Computed values

Q: What does HSE06 give for an O vacancy near the interface of amorphous Al2O3 on β-Ga2O3(-201) (3.7 Å into the amorphous Al2O3 from interface 1, at a site bonded to 3 Al) (remark: one site in one model)?
A: The net spin moment (charge state +1) is 1 μB, the shortest distance across the vacancy, Al-Al (charge state +1) is 3.40 Å and the largest Hirshfeld spin of one atom, on Al (charge state +1) is 0.41 μB.

Q: What does rev-vdW-DF2 with HSE06 band edges give for Ru on Al's site in GaAlSb2 (P-4m2) (an ordered alloy, with the pure elements as reservoirs) (remark: not checked against measurements)?
A: The formation energy with Fermi level in mid gap is 2.24 eV and the most stable charge with Fermi level in mid gap is 1 e.

Task: estimate the r2SCAN ΔSCF on r2SCAN+rVV10 geometries result for a surface N atom (bonded to 2 Si, and to Ru of the adsorbate; 0.2 Å below the adsorbate-free surface's top heavy atom) beside intact adsorbed RuCp2 on adsorbate-free β-Si3N4(0001) (coverage 0.67 per nm²) (remark: its lab check passed, but had no case like this; the surface is metastable, as it has a lower form; partly dissociated, with a bond stretched by over 18%).
Answer: core-level N 1s binding energy (from the vacuum level of the adsorbate-free surface, calibrated to one measured line) 402.70 eV, core-level N 1s binding-energy shift (relative to the substrate's own line) 0.06 eV, initial-state part of the N 1s shift (relative to the substrate's own line) 0.59 eV and final-state (screening) part of the N 1s shift (relative to the substrate's own line) -0.53 eV

Q: What does rev-vdW-DF2 give for the reaction Ru(Me-amd)2(CO)2* → Ru(Me-amd)2(CO)* + CO* on Ru(10-15) precovered with 10.6 B per nm² (1.69 nm² cell, Me-amd: N,N'-dimethylacetamidinate) (remark: this method missed its lab check on clean surfaces' barriers; the barrier may be far too high, as the path may not begin at the reactant's lowest pose; the saddle has no imaginary mode on a rigid slab; the surface itself rearranges; the search may have missed a lower arrangement of the layer; it binds differently on the clean surface)?
A: The energy of the transition state less that on the clean surface, both relative to the gas is 2.19 eV.

Task: estimate the HSE06 result for the V(Mg)-Ti(Mg) associate in magnesia (MgO) (Fm-3m) (charge -1, spin 1/2, about Cs symmetry, nucleus: Ti with 6 O at 1.95 to 2.17 Å, part of the defect and with the most spin) (remark: transition-metal guests' couplings missed their lab check; much of the isotropic part may be the PAW potential's error; the orbital term is left out, and may be large).
Answer: principal ⁴⁷Ti hyperfine value (smallest in size) 26.7 MHz, principal ⁴⁷Ti hyperfine value (middle in size) 26.8 MHz, principal ⁴⁷Ti hyperfine value (largest in size) 79.3 MHz and core-polarization part of the isotropic ⁴⁷Ti hyperfine coupling 60.0 MHz

Q: What does HSE06 give for Pd on Hf's site in monoclinic HfO2 (P21/c) (charge -1, spin 1/2, about C1 symmetry, nucleus: O with 2 Hf at 1.99 to 2.06 Å and 1 Pd at 2.22 Å, 2.22 Å from the atom with the most spin)?
A: The principal ¹⁷O hyperfine value (smallest in size) is -72.2 MHz, the principal ¹⁷O hyperfine value (middle in size) is -73.0 MHz, the principal ¹⁷O hyperfine value (largest in size) is -135 MHz and the core-polarization part of the isotropic ¹⁷O hyperfine coupling is 16.6 MHz.

Task: estimate the DD-PBE0 on HSE06 geometries result for Ga on Al's site next to interstitial H in wurtzite AlN (P63mc) (charge 0, spin 1/2, about Cs symmetry, nucleus: Al with 4 N at 1.88 to 1.90 Å, 3.97 Å from the atom with the most spin) (remark: this charge is never the stable one).
Answer: quadrupole coupling eQVzz/h of ²⁷Al 1.81 MHz and net spin on the atom (in its Voronoi cell) 0.011 electrons

Q: What does HSE06 on r2SCAN geometries give for the recoil ejection of Ge from the surface of clean (100) surface of germanium with buckled dimers in a p(2×2) arrangement (kick 50° from the outward normal at a random open azimuth to the Ge atom, which has 3 Ge-Ge bonds to the surface and is outermost, 1.28 nm² cell at 0 K) (remark: the same calculation in r2SCAN missed its lab check on differences between elements' cohesive energies)?
A: The frozen-atom removal energy (to take neutral Ge far away with every atom frozen) is 5.24 eV.

Q: What does r2SCAN+rVV10 give for a lone Cl atom on monolayer h-BN (free-standing) with an SW (5-7-7-5) defect (the relaxed defect's two sides differ, and one is called the upper, at the transition state for passing through) (remark: bonds of the sheet break open; new bonds form within the sheet; the guest pulls one of the sheet's atoms from its place; the atom heals the defect)?
A: The net spin moment is 1 μB.

Task: estimate the harmonic transition-state theory on r2SCAN+rVV10//rev-vdW-DF2 result for AlCl3* → AlCl2* + Cl* on Al/Ni-terminated NiAl(110) with 8.5 preadsorbed CO per nm² (0.94 nm² cell) (remark: the same calculation in rev-vdW-DF2 missed its lab check on clean surfaces' barriers; the barrier may be too high, as the path starts above the reactants' lowest state; the saddle has no imaginary mode on a rigid slab; any barrier to entering the layer is left out; may be too fast, as any rise to the separated fragments isn't counted).
Answer: log10 of the reaction probability per collision from the gas (300 °C, if the layer doesn't block it) -3.7

Q: What does PBEsol give for the Σ7 (321)[-111] symmetric tilt grain boundary in bcc W (pulled along its normal at 0 K with the lateral lattice held, 60-site bicrystal 5.5 Å across at its narrowest with boundaries 13 Å apart, 520 eV cutoff, strain counted from the clean bicrystal's length, tension positive) (remark: not fully relaxed)?
A: The normal stress (at 15% strain) is 16.8 GPa and the normal stress (at 18% strain) is 18.4 GPa.

Q: What does HSE06 give for an Al vacancy in the interfacial region of pseudomorphic Al0.5Ga0.5N on GaN(0001) (4.1 Å into the Al0.5Ga0.5N from interface 1, the Ga face, (0001), of GaN against Al0.5Ga0.5N, at a site bonded to 4 N) (remark: one site in one model; the defect moves or rebonds away from this site; this method missed its lab check)?
A: The isotropic N-14 hyperfine coupling of the atom with the most spin (charge state +2) is 53.4 MHz.

Task: estimate the RPBE//rev-vdW-DF2 result for SiH2Cl adsorbed on Si-terminated NiSi2(111) precovered with 15.6 Ni per nm² (1.15 nm² cell) (remark: the same calculation in rev-vdW-DF2 missed its lab check on clean surfaces).
Answer: formation energy (against SiH4(g), HCl(g) and H2(g)) -1.75 eV and change in adsorption energy from the clean surface (positive if weaker) -0.79 eV

Task: estimate the r2SCAN result for vacancy-mediated migration of Hf in titanium silicocarbide (Ti3SiC2) (P6_3/mmc) (on Si's site, paired with a vacancy of Si) (remark: not checked against measurements).
Answer: solute-vacancy binding energy (positive if they attract) -0.07 eV

Task: estimate the r2SCAN+rVV10 result for Ti(OiPr)4 adsorbed on hydroxylated rutile SnO2(110), with 4.7 terminal OH and 4.7 bridging OH per nm² (coverage 0.58 per nm², intact) (remark: not checked against measurements; depends on the slab's thickness; at best metastable, as a reacted form is lower in r2SCAN+rVV10).
Answer: adsorption energy (negative if bound) -1.57 eV

Q: What does optB88-vdW//rev-vdW-DF2 give for the reaction Al(N(CH3)2)2(Me-amd)* → Al(N(CH3)2)2* + Me-amd* on Al-terminated Ni2Al3(10-11) (Me-amd: N,N'-dimethylacetamidinate) (remark: this method puts whole depositions too far uphill)?
A: The reaction energy (each species adsorbed separately) is -0.35 eV.

Task: estimate the rev-vdW-DF2//r2SCAN+rVV10 result for the reaction (O)2AlMe* + H2O → (O)2Al(OH)* + CH4 (co-reactant's ligand exchange; following O-H* + AlMe3 → O-AlMe2* + CH4 and then O-H* + O-AlMe2* → (O)2AlMe* + CH4; the grafted Al is bonded to two O and one OH of the surface) on hydroxylated (0001) surface of α-Al2O3 with a bridging OH density of 15.3 nm⁻² (1.37 nm² cell) (remark: not checked against measurements).
Answer: adsorption energy before reaction (negative if bound) -0.64 eV, reaction energy (from the separated reactants to the separated products) -1.48 eV, reaction energy (from the separated reactants to the adsorbed products, before desorption) -1.63 eV and desorption energy of the gaseous product 0.15 eV

Q: What does r2SCAN give for interstitial O near the interface of amorphous HfO2 on amorphous In2O3 (2.3 Å into the amorphous In2O3 from interface 2, bonded to 1 In + 1 O at charge +2, bonded to 3 In at charge -2, Fermi level at the VBM of amorphous In2O3, against O2 molecules) (remark: one site in one model; not converged with the cell's size; not checked against measurements)?
A: The formation energy (charge +1) is 0.46 eV.

Q: What does HSE06 on r2SCAN geometries give for an O atom (bonded to 1 In, 1 Ga and 1 Zn; 2.76 Å from the defect) at interstitial H (charge -1; as H on metal; nearest metals Ga at 1.6 Å, In at 2.6 Å, Ga at 2.7 Å, Zn at 2.7 Å and Ga at 2.8 Å) in a-InGaZnO (In:Ga:Zn = 2:1:1) (remark: such values missed their lab check; a learned potential made the glass; usually not the lowest form at this charge)?
A: The quadrupole coupling C_Q of ¹⁷O is 5.41 MHz.

Task: estimate the CCSD(T)//ωB97X-D3(BJ) result for the gas-phase dissociation Nb(NMe2)2 → Nb(NMe2) + NMe2 (remark: not checked against measurements).
Answer: bond dissociation energy at 0 K 3.75 eV

Task: estimate the ωB97M-V/SMD//B3LYP-D4 result for the second TS for breaking the Si-Si bond of SiH2(SiH3)-SiH3 (model cluster for silicon) by HF in water (2 further explicit waters, etchant at 1 mol/L, associative path; at this point: Si-Si breaks and H transfer).
Answer: Si-Si Wiberg bond order (bond to the leaving group) 0.58, intrinsic atomic orbital charge on the central Si 0.67 e and intrinsic atomic orbital charge on the leaving Si -0.02 e

Q: What does PBEsol give for a freestanding 3.96 nm (0001) film of cobalt metal (Co) (P6_3/mmc) (20 atomic layers, 300 K, current along [11-20], by projection on atomic spheres)?
A: The share of the ballistic conductance carried by surface states (over 75% of their weight within 5 Å of the surface) is 1 %.

Q: What does HSE06 give for the Ti–vacancy pair moving on the B sublattice in boron nitride (BN) (F-43m) (path: the lowest for long-range travel, charge -2) (remark: not checked against measurements)?
A: The migration barrier is 5.05 eV, the migration volume (positive if pressure raises the barrier) is 0.7 Å³, the slope of the migration barrier with tensile biaxial strain in the (001) plane (minimum over orientations) is -144 meV/%, the slope of the migration barrier with tensile biaxial strain in the (001) plane (maximum over orientations) is 195 meV/%, the slope of the migration barrier with tensile strain under uniaxial stress along [110] (minimum over orientations) is -197 meV/% and the slope of the migration barrier with tensile strain under uniaxial stress along [110] (maximum over orientations) is 199 meV/%.

Task: estimate the ωB97M-V//ωB97X-D3(BJ) result for the gas-phase protolysis Rh(CH2CHCHCH2)Cp + CH3C(O)OH → Rh(CH2CHCHCH2)(CH3C(O)O) + CpH (remark: this method missed its lab check on activation energies).
Answer: activation enthalpy at 298 K (from separated reactants, singlet path) 117.6 kJ/mol